{"compound": "potassium hexafluoroarsenate (KAsF6)", "space_group": "R-3m", "system": "S substitutional on F (SF)", "method": "r2SCAN with HSE06 band edges", "remark": "further charges may be stable", "triple donor level (+3/+2) above E_v [eV]": 1.87}
{"compound": "Hf3Ni4Bi4", "space_group": "I-42m", "system": "O on Bi's site, site 4c at 0 0.5 0", "method": "hybrid DFT (HSE06)", "acceptor level (0/-1) above E_v [eV]": 0.39, "acceptor level (0/-1) below E_c [eV]": 0.17}
{"compound": "AlCdCuTe3", "space_group": "Cm", "system": "H in an interstitial position (H_i)", "method": "hybrid DFT (HSE06)", "transition level (+1/-1) above E_v [eV]": 0.37, "transition level (+1/-1) below E_c [eV]": 1.14}
{"compound": "Sn3Zn3Cu6Se4S8", "space_group": "Cm", "system": "N substitutional on Se (NSe), Wyckoff position 2a (0.22, 0, 0.42)", "method": "DD-RSH-CAM", "acceptor level (0/-1) above E_v [eV]": 0.89, "acceptor level (0/-1) below E_c [eV]": 0.33}
{"compound": "ordered AlSb0.5As0.5", "space_group": "I-42d", "system": "As vacancy (VAs)", "method": "DD-RSH-CAM", "remark": "further charges may be stable", "transition level (+1/-1) above E_v [eV]": 0.83, "transition level (+1/-1) below E_c [eV]": 1.07}
{"compound": "silver bismuth sulfide (AgBiS2)", "space_group": "R-3m", "system": "F substitutional on S (FS)", "method": "hybrid DFT (HSE06)", "remark": "further charges may be stable", "transition level (+1/-1) above E_v [eV]": 1.03, "transition level (+1/-1) below E_c [eV]": 0.08}
{"compound": "Ba2Li2SbAs", "space_group": "P-6m2", "system": "As vacancy (VAs)", "method": "DD-RSH-CAM", "double donor level (+2/+1) above E_v [eV]": 0.55, "double donor level (+2/+1) below E_c [eV]": 0.90, "donor level (+1/0) above E_v [eV]": 1.42, "donor level (+1/0) below E_c [eV]": 0.02}
{"compound": "LiCa2C3H", "space_group": "P4/mbm", "system": "H vacancy (VH)", "method": "hybrid DFT (HSE06)", "donor level (+1/0) above E_v [eV]": 0.47, "donor level (+1/0) below E_c [eV]": 1.52, "acceptor level (0/-1) above E_v [eV]": 1.32, "acceptor level (0/-1) below E_c [eV]": 0.68}
{"compound": "ullmannite-type IrSbSe", "system": "H in an interstitial position (H_i)", "method": "DD-RSH-CAM", "transition level (+1/-1) above E_v [eV]": 1.31, "transition level (+1/-1) below E_c [eV]": 0.40}
{"compound": "MgZnSn2As4", "space_group": "I-4", "system": "Zn vacancy", "method": "hybrid DFT (HSE06)", "transition level (0/-2) above E_v [eV]": 0.39, "transition level (0/-2) below E_c [eV]": 0.59}
{"compound": "SrBa2SeO6", "space_group": "Fm-3m", "system": "interstitial Ba (Ba_i)", "method": "hybrid DFT (HSE06)", "remark": "further charges may be stable", "transition level (+2/0) above E_v [eV]": 2.30, "transition level (+2/0) below E_c [eV]": 2.26}
{"compound": "PdNa2O2", "space_group": "Immm", "system": "vanadium substitutional on Pd", "method": "r2SCAN with HSE06 band edges", "acceptor level (0/-1) above E_v [eV]": 2.55, "acceptor level (0/-1) below E_c [eV]": 0.56}